Calculated properties

crystal & symmetry & case & method & result & measured \\
\hline
TiSiO4 & F-43m & - & AM05 & G$_{VRH}$ 25.59 GPa; Hill-averaged Young's modulus 71.45 GPa; C11 137.3 GPa; C12 103.7 GPa; C44 33.92 GPa & - \\
rocksalt sodium bromide & - & - & GW (G0W0 from PBE) & calculated minimum direct energy gap 6.428 eV & band gap = 7.5 eV (rock-salt, approximate) \\
Ga$_2$AlN$_2$P & P3m1 & - & MACE-MPA-0 (machine-learned potential) & atomic volume 13.9 Å³ per atom & - \\
ZrTi$_3$Si$_4$ & Pm & -2% axial strain in the [010] direction & DFT-PBE & N(E) within ~0.2 eV of E$_F$ 0.325 states/eV per atom; E$_{strain}$ 4.299 meV per atom; σ$_{uniaxial}$ (tensile > 0) -4.020 GPa & - \\